Al7BN8 (Cm), Cr on B's site, an ordered alloy by hybrid DFT (HSE06) -> d_min(Cr–N), q = +1 1.87 Å, Cr displacement from the ideal lattice site, charge state +1 0.10 Å, d_min(Cr–N), q = 0 1.97 Å, Cr displacement from the ideal lattice site, charge state 0 0.17 Å, d_min(Cr–N), q = -1 2.04 Å, Cr displacement from the ideal lattice site, charge state -1 0.16 Å